Calculated properties

| crystal | system | functional | remark | shortest edge of the pseudocubic cell [Å] | middle edge of the pseudocubic cell [Å] | longest edge of the pseudocubic cell [Å] |
|---|---|---|---|---|---|---|
| antipolar orthorhombic (Pbca) HfO2 with Tm on 6.25% of the cation sites and compensating vacancies on 1.56% of the O sites | stress-free, one quasi-random Hf30Tm2O63 cell | DFT (r2SCAN) | not checked against measurements | 5.035 | 5.080 | 5.242 |